Calculated properties

Q: What does r2SCAN give for orthorhombic NbPSe [Immm]?
A: The plasma energy in r2SCAN is 2.98 eV, the resistivity at 300 K of a square wire 8 nm wide in r2SCAN is 60.1 μΩ cm, the phonon-limited resistivity at 77 K by Ziman's formula in r2SCAN is 6.40 μΩ cm, the Drude lifetime of the electrons at 300 K in r2SCAN is 9.8 fs, the rise of the phonon-limited resistivity with temperature at 300 K in r2SCAN is 0.390 % per K and the ratio of the highest to the lowest resistivity by direction in r2SCAN is 2.05.

Q: What does r2SCAN give for monoclinic NbTi5C3 [C2/m] (wavelength: 633, thickness: 10)?
A: The yellowness b* is 16, the chroma C* is 16, the share of sunlight that a flat surface absorbs is 46 %, the transmittance of daylight through a film 10 nm thick is 30 %, the width of the hyperbolic range of photon energy is 0.00 eV and the contrast of the reflectance between polarisations at 633 nm is 1 points.

Task: estimate the r2SCAN result for orthorhombic HgPd3Sr4 [Pmm2].
Answer: density 6.27 g/cm³, energy above competing phases 5 meV/atom and states at Fermi level 0.50 per eV per atom

Q: What does r2SCAN give for tetragonal copper magnesium tin sulfide [P-42m]?
A: The lattice thermal conductivity in its best direction at 300 K by the Boltzmann equation in r2SCAN is 6.21 W/(m K).

Task: estimate the HSE06 result for β-selenious anhydride [Pmc21].
Answer: theoretical least direct gap 5.45 eV

Q: What does Boltzmann equation in r2SCAN give for monoclinic MoYN3 [C2/c]?
A: The share of the lattice thermal conductivity that is tunnelling between modes at 300 K by the Boltzmann equation in r2SCAN is 6.30 %, the ratio of the best direction's lattice thermal conductivity to the worst's at 300 K by the Boltzmann equation in r2SCAN is 2.05, the lattice thermal conductivity in its worst direction at 300 K by the Boltzmann equation in r2SCAN is 4.20 W/(m K), the mean width of the phonons, as a share of their frequency, at 300 K by the Boltzmann equation in r2SCAN is 1.85 % and the mean lattice thermal conductivity in r2SCAN at 300 K is 6 W/(m K).

Q: What does HSE06+D3 give for trigonal Ga2Mg2SeS4 [P-3m1]?
A: The energy of formation is -1.17 eV/atom.

Q: What does PBEsol give for ZrAuGa [P-6m2]?
A: The volume is 18.1 Å³/atom.

Q: What does r2SCAN give for ZrNb2C2 [R-3m] (spin-orbit: if heavy)?
A: The logarithmic mean energy of the phonons that couple in r2SCAN, with any correction for spin-orbit coupling is 32.2 meV, the product of λ and the phonons' mean square energy in r2SCAN, with any correction for spin-orbit coupling is 500 meV² and the thermodynamic critical field at 0 K is 0 mT.

Task: estimate the HSE06 result for monoclinic lutetium sesquioxide [C2/m].
Answer: energy of formation -3.62 eV/atom
When Lu2O3 (Ia-3) is measured, the formation enthalpy is -452.8 kcal/mol (298 K, combustion calorimetry).

Task: estimate the r2SCAN result for rhombohedral TaLiTeO6 [R3].
Answer: Debye mean of the sound speeds 4.34 km/s, highest sound speed in any direction 7.43 km/s, lowest sound speed in any direction 3.37 km/s, acoustic impedance of a polycrystal 42.5 MRayl and least lattice thermal conductivity at 300 K by Cahill's model 1.30 W/(m K)

Task: estimate the r2SCAN+rVV10 result for monoclinic Bi4As3S [Pm].
Answer: energy of formation -0.06 eV/atom

Q: What does linear response in r2SCAN give for tetragonal AlPa3 [I4/mmm]?
A: The electron-phonon coupling λ in r2SCAN is 0.41.

Task: estimate the r2SCAN+rVV10 result for the hexagonal InY2(10-12) surface [P63/mmc].
Answer: work function 3.52 eV

Q: What does HSE06+D3 give for pseudobrookite magnesium dititanate?
A: The theoretical least direct gap is 4.63 eV, the density is 3.77 g/cm³ and the energy above competing phases is 11 meV/atom.
Measurements on it find a band gap of 3.6 eV (298 K) and a density of 3.58 g/cm³.

Q: What does r2SCAN+U with independent particles and r2SCAN+U's gap, where absorption reaches 1 per μm give for In3VO6 [Ia-3] (gap: own, wavelength: 589, thickness: 50) (remark: 1.50 eV above the gap)?
A: The photon energy at which absorption reaches 1 per μm is 2.70 eV.

Task: estimate the r2SCAN+rVV10 result for monoclinic Be2MgTe3 [Cc] (temperature: 300).
Answer: lattice thermal conductivity along c at 300 K by the Boltzmann equation in r2SCAN 15.44 W/(m K) and rise in the lattice thermal conductivity in r2SCAN with dispersion forces at 300 K with one isotope of each element 13.7 %

Q: What does Boltzmann equation in PET-MAD, on a structure that the potential relaxed and DFT didn't give for orthorhombic BaSi6N8 [Imm2] (temperature: 300)?
A: The mean lattice thermal conductivity at 300 K by the Boltzmann equation in a learned potential is 16.26 W/(m K), the mean lattice thermal conductivity with one isotope of each element at 300 K by the Boltzmann equation in a learned potential is 16.59 W/(m K), the mean width of the phonons, as a share of their frequency, at 300 K by the Boltzmann equation in a learned potential is 0.61 %, the share of the lattice thermal conductivity that is tunnelling between modes at 300 K by the Boltzmann equation in a learned potential is 2.21 %, the share of the heat-carrying phonons' scattering that is by four-phonon collisions at 300 K by the Boltzmann equation in a learned potential is 8.0 % and the free path beyond which half of the heat is carried at 300 K by the Boltzmann equation in a learned potential is 25.2 nm.

Q: What does HSE06 give for Al2S3 [I41md]?
A: The highest vibration at Γ, without the longitudinal shift, in HSE06 is 544 cm⁻¹, the scattering efficiency of the strongest Raman line between 150 and 450 cm⁻¹ in HSE06 is 487.1 10⁻⁹ per cm and steradian, the scattering efficiency of all the Raman lines between 150 and 450 cm⁻¹, longitudinal ones aside, in HSE06 is 592.7 10⁻⁹ per cm and steradian, the share of the strongest Raman line between 150 and 450 cm⁻¹ in the spectrum's area, in HSE06 is 70 % and the strongest Raman line between 150 and 450 cm⁻¹ in HSE06 is 317 cm⁻¹.

Q: What does r2SCAN give for the orthorhombic ZrRh2Si(110) surface [Pnma]?
A: The work function is 4.55 eV.

Task: estimate the G0W0 from r2SCAN result for monoclinic manganese(IV) selenite [P21/c] (start: r²SCAN).
Answer: band gap by G0W0 from r2SCAN 3.34 eV, least direct gap within one spin by G0W0 from r2SCAN 3.47 eV, splitting of the conduction edge between the spins by G0W0 from r2SCAN 0.44 eV and splitting of the valence edge between the spins by G0W0 from r2SCAN 0.48 eV

Task: estimate the r2SCAN result for cubic Cr2ZnTe4 [Fd-3m].
Answer: bulk modulus 57 GPa

Task: estimate the r2SCAN, with independent particles result for Ag2Mg2F7 [Fd-3m].
Answer: film's extinction coefficient k at 193 nm 0.19 and film's refractive index n at 193 nm 1.53

Q: What does r2SCAN give for cubic WVTi2 [Fm-3m]?
A: The volume is 15.9 Å³/atom.